Computed values

Calculations on Cu₂HfIn (space group Fm-3m) with PBEsol (remark: doubtful: two programs disagree under PBEsol) yield an electron-phonon coupling constant λ of 0.287.